{"compound": "Ag2CdSnSe2S2(100)", "space_group": "C2", "method": "r²SCAN+rVV10", "VBM depth below vacuum [eV]": 5.4}